DFT results

At the HSE06 on r2SCAN+rVV10 geometries level, wurtzite AlN with Dy on 25% of the cation sites (stress-free, one quasi-random Al36Dy12N48 cell, uniform polarization reversal through the layered hexagonal structure) (remark: 4f levels left out) shows a calculated energy band gap (at the transition state) of 2.59 eV.
At the HSE06 on r2SCAN+rVV10 geometries level, B1 MgO in which 2 Mg atoms are replaced by Sc and 2 O atoms by N, in 16 formula units (lowest arrangement found, stress-free, space group Fmmm) (remark: not checked against measurements) shows a calculated energy band gap of 5.53 eV.